First-principles data

formula	case	functional	remark	tilt of the tails from the surface normal [degrees]
bare monoclinic HfO2(001)	ordered monolayer of the alcohol C10H5F17O (R-OH → RO* + H*, R = 1H,1H,2H,2H-perfluorodecyl, H* on a surface anion), 3.79 molecules per nm², 1 per cell	rev-vdW-DF2	this kind of calculation missed its lab check; such tilts were far too large	21
pristine Rh(111)	ordered monolayer of the carboxylic acid C12H25NO2 (R-COOH → RCOO* + ½ H2, R = 11-aminoundecyl), 4.02 × 10¹⁴ molecules/cm², 1 per cell	rev-vdW-DF2	this kind of calculation missed its lab check; such tilts were far too large	45
bare GaN(101̄0) surface	ordered monolayer of the thiol C10H5F17S (R-SH → RS* + H*, R = 1H,1H,2H,2H-perfluorodecyl, H* on a surface anion), 3.04 × 10¹⁴ molecules/cm², 1 per cell	rev-vdW-DF2	this kind of calculation missed its lab check; such tilts were far too large	42
bare tetragonal SrTiO3(001), TiO2-ended	ordered monolayer of the phosphonic acid C4H11O3P (R-PO(OH)2 → RPO3H* + H*, R = butyl, H* on a surface anion), 3.3 molecules per nm², 1 per cell	rev-vdW-DF2	this kind of calculation missed its lab check; such tilts were far too large	66
bare Au(111)	ordered monolayer of the thiol C6H5F9S (R-SH → RS* + ½ H2, R = 1H,1H,2H,2H-perfluorohexyl), 3.43 molecules per nm², 1 per cell	rev-vdW-DF2	this kind of calculation missed its lab check; without the metal adatoms that real thiolates bind; such tilts were far too large; without the herringbone reconstruction	40
clean monoclinic ZrO₂(001)	ordered monolayer of the phosphonic acid C12H27O3P (R-PO(OH)2 → RPO3H* + H*, R = dodecyl, H* on a surface anion), 3.73 × 10¹⁴ molecules/cm², 1 per cell	rev-vdW-DF2	this kind of calculation missed its lab check; such tilts were far too large; includes a rearrangement of the surface	49
bare ZrN(100) surface	ordered monolayer of the carboxylic acid C7H6O2 (R-COOH → RCOO* + ½ H2, R = phenyl), 3.18 × 10¹⁴ molecules/cm², 1 per cell	rev-vdW-DF2	this kind of calculation missed its lab check; such tilts were far too large	11
pristine Pd(111)	ordered monolayer of the phosphonic acid C8H19O3P (R-PO(OH)2 → RPO3H* + ½ H2, R = octyl), 5.09 × 10¹⁴ molecules/cm², 1 per cell	rev-vdW-DF2	this kind of calculation missed its lab check; r2SCAN+rVV10's magnetism here may be an artefact; such tilts were far too large	32
bare Pt(111)	ordered monolayer of the amine C4H11N (R-NH2 → RNH2*, R = butyl), 3.75 molecules per nm², 1 per cell	rev-vdW-DF2	this kind of calculation missed its lab check; such tilts were far too large	60
clean alpha-Al₂O₃ (0001)	ordered monolayer of the carboxylic acid C8H8O2 (R-COOH → RCOO* + H*, R = benzyl, H* on a surface anion), 2.56 × 10¹⁴ molecules/cm², 1 per cell	rev-vdW-DF2	this kind of calculation missed its lab check; such tilts were far too large	104
bare NiAl(110) surface	ordered monolayer of the carboxylic acid C13H23F3O2 (R-COOH → RCOO* + ½ H2, R = 12,12,12-trifluorododecyl), 2.89 × 10¹⁴ molecules/cm², 1 per cell	rev-vdW-DF2	this kind of calculation missed its lab check; such tilts were far too large	58
bare Al(111)	ordered monolayer of the phosphonic acid C10H6F17O3P (R-PO(OH)2 → RPO3H* + ½ H2, R = 1H,1H,2H,2H-perfluorodecyl), 2.9 molecules per nm², 1 per cell	rev-vdW-DF2	this kind of calculation missed its lab check; such tilts were far too large	48
bare TiN(100) surface	ordered monolayer of the amine C10H6F17N (R-NH2 → RNH2*, R = 1H,1H,2H,2H-perfluorodecyl), 2.8 × 10¹⁴ molecules/cm², 1 per cell	rev-vdW-DF2	this kind of calculation missed its lab check; such tilts were far too large	46
pristine Ir(111)	ordered monolayer of the phosphonic acid C11H25O4P (R-PO(OH)2 → RPO3H* + ½ H2, R = 11-hydroxyundecyl), 3.93 × 10¹⁴ molecules/cm², 1 per cell	rev-vdW-DF2	this kind of calculation missed its lab check; such tilts were far too large	47
pristine (110) surface of rutile SnO₂	ordered monolayer of the thiol C11H25NS (R-SH → RS* + H*, R = 11-aminoundecyl, H* on a surface anion), 2.33 × 10¹⁴ molecules/cm², 1 per cell	rev-vdW-DF2	this kind of calculation missed its lab check; sensitive to the slab's thickness; such tilts were far too large	66
pristine Cu(110)	ordered monolayer of the carboxylic acid C5H10O2 (R-COOH → RCOO* + ½ H2, R = butyl), 5.58 × 10¹⁴ molecules/cm², 1 per cell	rev-vdW-DF2	this kind of calculation missed its lab check; such tilts were far too large	34